amorphous Ga-Zn-O with Ga:Zn = 1:2, Zn atom (neighbours O at 1.94, 2.02 and 2.04 Å; nearest metal Zn at 2.61 Å; 2.03 Å from the defect) with the most spin in its sphere at an O vacancy holding one H (charge 0; as H on metal; the missing O was bonded to 1 Ga and 3 Zn; nearest metals Ga at 2.0 Å, Zn at 2.0 Å, Zn at 2.3 Å, Zn at 2.4 Å and Ga at 3.6 Å) by HSE06 on r²SCAN geometries (remark: not checked against measurements; a learned potential made the glass; the isotropic part lacks core polarization; this form is never the stable one in HSE06) => contact hyperfine coupling to the Zn-67 nucleus 390 MHz, ⁶⁷Zn hyperfine principal value (smallest in magnitude) 377 MHz, ⁶⁷Zn hyperfine principal value (intermediate in magnitude) 377 MHz, largest-magnitude principal value of the ⁶⁷Zn hyperfine tensor 416 MHz